- C16 Zr2Ni (I4/mcm): LAK spin moment per Ni atom 0.00 μ_B
- rocksalt nickel(II) oxide: r2SCAN spin moment per Ni atom 1.57 μ_B [experiment: ordered moment 2 μB (for Ni, bulk)]
- orthorhombic NiSO$_4$ (nickel(II) sulfate) (Cmcm): r2SCAN spin moment per Ni atom 1.68 μ_B [experiment: ordered moment 2.1 μB (orthorhombic, for Ni, 4.2 K)]
- monoclinic intermetallic TaNi$_3$ (P2$_1$/m): BLYP spin moment per Ni atom 0.00 μ_B